First-principles data

PBEsol on r2SCAN geometries gives beryllium diffusion via vacancies in hexagonal AlTi2C in P6_3/mmc, No. 194 (occupying the Al lattice site, associated with a missing Al atom) (remark: not checked against measurements; activation energies built on it missed their lab check) an E_m in the (001) plane of 0.89 eV and a highest transition-state energy among the impurity hops, referenced to the ground-state impurity–vacancy complex of 0.60 eV.
r2SCAN predicts that vacancy-assisted diffusion of substitutional tungsten on tantalum sites in cubic tantalum carbide (path: the lowest for long-range travel) (remark: not checked against measurements) has a migration energy of 5.00 eV.
optB86b-vdW on r2SCAN geometries gives Ag migration by the vacancy mechanism in IrAl in Pm-3m (on Ir's site, paired with a vacancy of Ir) (remark: not checked against measurements; an upper bound; activation energies built on it missed their lab check) a migration barrier in all three dimensions of 4.32 eV and a highest transition-state energy among the impurity hops, referenced to the ground-state impurity–vacancy complex of 2.58 eV.
r2SCAN gives In migration by the vacancy mechanism in Ti5Si3 in P63/mcm (on Ti's site, paired with a vacancy of Ti) (remark: not checked against measurements; an upper bound; activation energies built on it missed their lab check) an E_m along [001] of 2.76 eV, an E_m (3D), upper bound of 3.75 eV and a highest transition-state energy among the impurity hops, referenced to the ground-state impurity–vacancy complex of 1.03 eV.
RPBE on r2SCAN geometries predicts that iron diffusion via vacancies in cubic zirconium nitride (ZrN) in Fm-3m, No. 225 (occupying the Zr lattice site, associated with a missing Zr atom) (remark: not checked against measurements; activation energies built on it missed their lab check) has a migration barrier in all three dimensions of 2.67 eV and a highest transition-state energy among the impurity hops, referenced to the ground-state impurity–vacancy complex of 2.67 eV.
r2SCAN predicts that diffusion of the interstitial F along the (211) twin boundary in C11b WSi2 (remark: not checked against measurements; some host atoms leave their sites in the lowest form) has an activation energy for migration along [1-20] of 1.20 eV, an activation energy for migration along [21-5] of 1.20 eV, a lowest activation energy for migration along the boundary minus that in the bulk of 0.88 eV and a migration barrier in the easiest direction minus the bulk's, plus the segregation energy of -2.23 eV.
PBEsol on r2SCAN geometries predicts that cadmium diffusion via vacancies in cubic TiRu in Pm-3m, No. 221 (occupying the Ru lattice site, associated with a missing Ru atom) (remark: not checked against measurements; an upper bound; activation energies built on it missed their lab check) has a migration barrier in all three dimensions of 3.99 eV and a highest transition-state energy among the impurity hops, referenced to the ground-state impurity–vacancy complex of 1.58 eV.
PBEsol on r2SCAN geometries gives zirconium diffusion via vacancies in hexagonal molybdenum monocarbide (MoC) in P-6m2, No. 187 (occupying the Mo lattice site, associated with a missing Mo atom) (remark: not checked against measurements; activation energies built on it missed their lab check) an E_m in the (001) plane of 3.18 eV, an E_m (3D), upper bound of 3.18 eV and a highest transition-state energy among the impurity hops, referenced to the ground-state impurity–vacancy complex of 1.61 eV.
r2SCAN predicts that Mo_Si–V_Si defect complex in tetragonal molybdenum disilicide (MoSi2) in I4/mmm, No. 139 (remark: this method missed its lab check on diffusion in compounds; uses lower magnetic states in which it wasn't relaxed) has a basal-plane migration energy of 1.27 eV.
HSE06 gives migration of the iron interstitial in zinc oxide (ZnO) (path: the lowest for long-range travel within one plane, charge +2) (remark: not checked against measurements) a migration energy of 0.46 eV.
optB86b-vdW on r2SCAN geometries gives osmium diffusion via vacancies in cubic scandium trialuminide (Al3Sc) in Pm-3m, No. 221 (occupying the Al lattice site, associated with a missing Al atom) (remark: not checked against measurements; activation energies built on it missed their lab check) a migration barrier in all three dimensions of 2.21 eV and a highest transition-state energy among the impurity hops, referenced to the ground-state impurity–vacancy complex of 2.21 eV.
PBEsol on r2SCAN geometries gives migration of the cadmium interstitial in orthorhombic dinickel silicide (Ni2Si) in Pnma, No. 62 (short axis b, intermediate axis a, long axis c) (remark: not checked against measurements; the whole cell distorts, so it may depend on the cell's size) an E_m along [010] of 1.43 eV, a migration barrier in all three dimensions of 1.56 eV and a transition-state solution energy of Cd, highest saddle, vs. elemental bulk Cd of 6.77 eV.